Calculated properties

orthorhombic rubidium lithium thallium telluride RbLiTl2Te2 in #26 was studied in r²SCAN+rVV10, where its absolute value of eQV_zz/h at the lithium nucleus equals 0.207 MHz and its highest zero-field quadrupole resonance frequency of the Li nuclei equals 0.104 MHz. Within r²SCAN+rVV10, hexagonal strontium gold antimonide SrAuSb in #194 is found to have an absolute value of eQV_zz/h at the antimony nucleus of 302 MHz and a highest zero-field quadrupole resonance frequency of the Sb nuclei of 90.7 MHz. rhombohedral bismuth orthoborate (BiBO3) in #167 was studied in DFT-r2SCAN, where its absolute value of eQV_zz/h at the boron nucleus equals 3.00 MHz, its highest zero-field quadrupole resonance frequency of the B nuclei equals 1.50 MHz, its electric field gradient Vzz at O equals -6.85 ×10²¹ V/m², its asymmetry parameter of the electric field gradient at O equals 0.32, its absolute value of eQV_zz/h at the oxygen nucleus equals 4.24 MHz and its highest zero-field quadrupole resonance frequency of the O nuclei equals 1.25 MHz. Within DFT-r2SCAN, hexagonal strontium chromium nitride Sr6CrN5 in #193 is found to have an absolute value of eQV_zz/h at the chromium nucleus of 27.3 MHz and a highest zero-field quadrupole resonance frequency of the Cr nuclei of 15.6 MHz. Within r²SCAN+U, trigonal cerium nickel vanadium oxide CeNiV2O8 in #164 is found to have an absolute value of eQV_zz/h at the vanadium nucleus of 0.322 MHz and a highest zero-field quadrupole resonance frequency of the V nuclei of 0.069 MHz. Within DFT-r2SCAN, tetragonal intermetallic TiMnPt2 in #123 is found to have an absolute value of eQV_zz/h at the manganese nucleus of 1.45 MHz and a highest zero-field quadrupole resonance frequency of the Mn nuclei of 0.434 MHz. monoclinic barium bismuth antimonide Ba3BiSb in #14 was studied in r²SCAN+rVV10, where its absolute value of eQV_zz/h at the antimony nucleus equals 96.9 MHz and its highest zero-field quadrupole resonance frequency of the Sb nuclei equals 28.4 MHz. Within DFT-r2SCAN, orthorhombic calcium indium aluminum sulfide Ca2InAlS5 in #36 is found to have an absolute value of eQV_zz/h at the aluminum nucleus of 4.88 MHz and a highest zero-field quadrupole resonance frequency of the Al nuclei of 1.37 MHz. Within r²SCAN+U, trigonal barium manganese ruthenium oxide Ba3MnRu2O9 in #164 is found to have an absolute value of eQV_zz/h at the ruthenium nucleus of 6.31 MHz and a highest zero-field quadrupole resonance frequency of the Ru nuclei of 1.89 MHz. Pd3GeBi2 in Cmc21 was studied in DFT-r2SCAN, where its absolute value of eQV_zz/h at the bismuth nucleus equals 393 MHz and its highest zero-field quadrupole resonance frequency of the Bi nuclei equals 63.1 MHz. tetragonal KNaCmNbO5 in #129 was studied in DFT-r2SCAN, where its absolute value of eQV_zz/h at the sodium nucleus equals 1.86 MHz, its highest zero-field quadrupole resonance frequency of the Na nuclei equals 0.930 MHz, its electric field gradient Vzz at Nb equals 9.55 ×10²¹ V/m², its asymmetry parameter of the electric field gradient at Nb equals 0.00, its absolute value of eQV_zz/h at the niobium nucleus equals 73.9 MHz and its highest zero-field quadrupole resonance frequency of the Nb nuclei equals 12.3 MHz. KLaS2 in R-3m was studied in r²SCAN+rVV10, where its absolute value of eQV_zz/h at the lanthanum nucleus equals 28.7 MHz, its highest zero-field quadrupole resonance frequency of the La nuclei equals 6.15 MHz, its electric field gradient Vzz at S equals 0.31 ×10²¹ V/m², its asymmetry parameter of the electric field gradient at S equals 0.00, its absolute value of eQV_zz/h at the sulfur nucleus equals 0.526 MHz and its highest zero-field quadrupole resonance frequency of the S nuclei equals 0.263 MHz. tetragonal SrMgAsF in #129 was studied in DFT-r2SCAN, where its absolute value of eQV_zz/h at the magnesium nucleus equals 0.919 MHz, its highest zero-field quadrupole resonance frequency of the Mg nuclei equals 0.276 MHz, its electric field gradient Vzz at As equals 0.47 ×10²¹ V/m², its asymmetry parameter of the electric field gradient at As equals 0.00, its absolute value of eQV_zz/h at the arsenic nucleus equals 3.53 MHz and its highest zero-field quadrupole resonance frequency of the As nuclei equals 1.77 MHz. MgZnSe2 in P-4m2 was studied in r²SCAN+rVV10, where its absolute value of eQV_zz/h at the zinc nucleus equals 2.12 MHz, its highest zero-field quadrupole resonance frequency of the Zn nuclei equals 0.635 MHz, its electric field gradient Vzz at Se equals -9.45 ×10²¹ V/m² and its asymmetry parameter of the electric field gradient at Se equals 0.94. Within r²SCAN+rVV10, CsHIF in Cm is found to have an absolute value of eQV_zz/h at the hydrogen nucleus of 0.219 MHz, a highest zero-field quadrupole resonance frequency of the H nuclei of 0.166 MHz, an electric field gradient Vzz at I of 12.9 ×10²¹ V/m², an asymmetry parameter of the electric field gradient at I of 0.16, an absolute value of eQV_zz/h at the iodine nucleus of 215 MHz and a highest zero-field quadrupole resonance frequency of the I nuclei of 64.1 MHz. Within DFT-r2SCAN, Na2Cr2SiS6 in C2/m is found to have an absolute value of eQV_zz/h at the chromium nucleus of 2.63 MHz, a highest zero-field quadrupole resonance frequency of the Cr nuclei of 1.39 MHz, an electric field gradient Vzz at Si of -0.94 ×10²¹ V/m² and an asymmetry parameter of the electric field gradient at Si of 0.12. monoclinic C12H14Br2CuN2 in #14 was studied in r²SCAN+rVV10, where its absolute value of eQV_zz/h at the copper nucleus equals 34.4 MHz, its highest zero-field quadrupole resonance frequency of the Cu nuclei equals 17.2 MHz, its electric field gradient Vzz at Br equals 26.5 ×10²¹ V/m², its asymmetry parameter of the electric field gradient at Br equals 0.32, its absolute value of eQV_zz/h at the bromine nucleus equals 198 MHz and its highest zero-field quadrupole resonance frequency of the Br nuclei equals 101 MHz. trigonal gadolinium copper indium oxide GdCu2InO4 in #164 was studied in DFT-r2SCAN, where its absolute value of eQV_zz/h at the copper nucleus equals 47.2 MHz, its highest zero-field quadrupole resonance frequency of the Cu nuclei equals 23.6 MHz, its electric field gradient Vzz at In equals 10.8 ×10²¹ V/m², its asymmetry parameter of the electric field gradient at In equals 0.00, its absolute value of eQV_zz/h at the indium nucleus equals 202 MHz and its highest zero-field quadrupole resonance frequency of the In nuclei equals 33.6 MHz. Within DFT-r2SCAN, orthorhombic intermetallic Cr2NiPt5 in #55 is found to have an absolute value of eQV_zz/h at the nickel nucleus of 10.9 MHz and a highest zero-field quadrupole resonance frequency of the Ni nuclei of 5.46 MHz. Within DFT-r2SCAN, tetragonal U2Cu2As3O in #129 is found to have an absolute value of eQV_zz/h at the oxygen nucleus of 0.374 MHz and a highest zero-field quadrupole resonance frequency of the O nuclei of 0.112 MHz. Within r²SCAN+rVV10, triclinic C6H10NNaO9S in #2 is found to have an absolute value of eQV_zz/h at the nitrogen nucleus of 1.07 MHz, a highest zero-field quadrupole resonance frequency of the N nuclei of 0.899 MHz, an electric field gradient Vzz at S of 1.77 ×10²¹ V/m², an asymmetry parameter of the electric field gradient at S of 0.49, an absolute value of eQV_zz/h at the sulfur nucleus of 2.97 MHz and a highest zero-field quadrupole resonance frequency of the S nuclei of 1.55 MHz. Within r²SCAN+U, monoclinic bismuth manganese fluoride Bi2MnF11 in #15 is found to have an absolute value of eQV_zz/h at the manganese nucleus of 26.3 MHz and a highest zero-field quadrupole resonance frequency of the Mn nuclei of 7.86 MHz. monoclinic RbSbO2 in #15 was studied in DFT-r2SCAN, where its absolute value of eQV_zz/h at the antimony nucleus equals 502 MHz, its highest zero-field quadrupole resonance frequency of the Sb nuclei equals 142 MHz, its electric field gradient Vzz at O equals 7.93 ×10²¹ V/m², its asymmetry parameter of the electric field gradient at O equals 0.39, its absolute value of eQV_zz/h at the oxygen nucleus equals 4.91 MHz and its highest zero-field quadrupole resonance frequency of the O nuclei equals 1.43 MHz. Within r²SCAN+rVV10, monoclinic RbPuGeTe3 in #11 is found to have an absolute value of eQV_zz/h at the germanium nucleus of 33.0 MHz and a highest zero-field quadrupole resonance frequency of the Ge nuclei of 5.42 MHz.